Task: estimate the r2SCAN+rVV10 result for a-Si–Sb–Te–Se (22 at.% Si, 12 at.% Sb, 27 at.% Te and 39 at.% Se) (remark: a learned potential made the glass).
Answer: dens. 4.272 g/cm3, Young's modulus E 14.7 GPa, mean coordination number 2.58, average nearest-neighbor bond length 2.489 angstrom and energy of formation -0.206 eV/atom

Task: estimate the DFT-r2SCAN result for a-La0.6Ta0.4Ox (remark: a learned potential made the glass).
Answer: static k value 20.5

Task: estimate the DFT-r2SCAN result for a-Si0.585N0.415:H (35 at.% H, mass density 2.561 g cm⁻³) (remark: a learned potential made the glass).
Answer: static k value 9.96

Task: estimate the r2SCAN+rVV10 result for a-Ba0.25Pb0.25Te0.5Ox (remark: a learned potential made the glass).
Answer: dens. 6.031 g/cm3, Young's modulus E 31.8 GPa, cation coordination number (mean) 4.86, average nearest-neighbor bond length 2.396 angstrom and energy of formation -1.66 eV/atom

Task: estimate the r2SCAN with HSE06's shift result for a-Al0.67Si0.33Ox (remark: a learned potential made the glass).
Answer: theoretical E_Tauc 5.97 eV and refractive index at 633 nm 1.606

Task: estimate the DFT-r2SCAN result for a-Zn0.7W0.2Mg0.1Ox (remark: a learned potential made the glass).
Answer: static k value 14.2

Q: What does r2SCAN+D3 give for a-Ga–Ge–S (15 at.% Ga, 32.5 at.% Ge and 52.5 at.% S) (remark: a learned potential made the glass)?
A: The theoretical electronic band gap ignoring tail states is 2.00 eV.

Task: estimate the DFT-r2SCAN result for a-Ge–Se–S (26 at.% Ge, 41 at.% Se and 33 at.% S) (remark: a learned potential made the glass).
Answer: static k value 6.82

Q: What does DFT-r2SCAN give for a-Zn0.63W0.2Ge0.17Ox (remark: a learned potential made the glass)?
A: The static k value is 11.6.

Task: estimate the r2SCAN+rVV10 result for a-Zn0.68W0.2In0.12Ox (remark: a learned potential made the glass).
Answer: dens. 6.135 g/cm3, Young's modulus E 73.6 GPa, cation coordination number (mean) 4.60, average nearest-neighbor bond length 1.982 angstrom and energy of formation -1.80 eV/atom

Q: What does r2SCAN with HSE06's shift give for a-P–Se–S (15 at.% P, 55 at.% Se and 30 at.% S) (remark: a learned potential made the glass; this method failed a lab check: Tauc gap, between like materials)?
A: The theoretical E_Tauc is 1.82 eV.

Q: What does r2SCAN+rVV10 give for a-B0.48Zn0.27Al0.25Ox (remark: a learned potential made the glass)?
A: The dens. is 3.223 g/cm3, the Young's modulus E is 75.2 GPa, the cation coordination number (mean) is 3.80, the average nearest-neighbor bond length is 1.694 angstrom and the energy of formation is -2.50 eV/atom.

Q: What does r2SCAN with HSE06's shift give for a-Ge–Te–Se (19 at.% Ge, 36 at.% Te and 45 at.% Se) (remark: a learned potential made the glass)?
A: The refractive index at 1550 nm is 3.140.

Q: What does DFT-r2SCAN give for amorphous Al51Ge49 oxide (remark: a learned potential made the glass)?
A: The static k value is 8.33.

Q: What does r2SCAN+D3 give for a-Ga–As–S (15 at.% Ga, 44 at.% As and 41 at.% S) (remark: a learned potential made the glass)?
A: The theoretical electronic band gap ignoring tail states is 1.60 eV.

Task: estimate the DFT-r2SCAN result for a-B0.65Mg0.27Al0.08Ox (remark: a learned potential made the glass).
Answer: static k value 6.23